Ir impurity in ZrSi2 (Cmcm) (chemical-potential range limited by precipitation of the pure elements or by vacancies forming spontaneously, without other compounds as competing phases) was studied in optB86b-vdW on r2SCAN geometries (remark: the same calculation in r2SCAN missed its lab check; this route is in doubt), where its equilibrium activation energy Q for diffusion via Zr vacancies in the Zr-rich limit, measured from its lowest-energy site equals 10.67 eV and its equilibrium E_a for Zr-vacancy-assisted diffusion from the ground-state site, Si-rich equals 6.35 eV.